DFT results

- Ni$_{3}$PdB$_{2}$ (Fmm2), (110) surface, 7.5-Å-thick slab: HSE06 (remark: doubtful: it includes the strain energy of another functional's geometry) surface energy 1.81 J/m2
- Ga$_{2}$In$_{2}$PSb$_{3}$ (R$\bar{3}$m), (11$\bar{2}$0) surface, 9.9-Å-thick slab: r2SCAN surface energy 0.52 J/m2
- Pt3Cu2 (P4/m), (110) surface, 17.2 Å film: PBEsol surface energy 2.21 J/m2
- IrHf$_{2}$Si$_{2}$ (Immm), (100) surface, 5.6-Å-thick slab: HSE12+SOC (remark: doubtful: it includes the strain energy of another functional's geometry) surface energy 2.70 J/m2